Simulation summary

formula; case; method; r_min(Ru–N_amine) [Å]; longest ligand Ru–N(amino) bond distance [Å]; distance between ruthenium and the coordinated water oxygen [Å]
[Ru(C6H18N4)(H2O)2]3+ in water; "octahedral, doublet, ligand bound by 4 amine N; ligand, in any protonation state: triethylenetetramine"; B3LYP-D4/C-PCM with no outer waters; 2.076; 2.119; 2.111